DFT results

SrCaGe(10-10) surface (P-62m), film 20.8 angstroms in thickness by r²SCAN => mean NN distance 3.115 Å, slab thickness between the outermost nuclei 20.52 Å, minimum distance between any two atoms 2.891 Å
FeRu3Al12 (Amm2) by HSE => mean interatomic distance between ruthenium and its 9 nearest neighbouring atoms 2.525 Å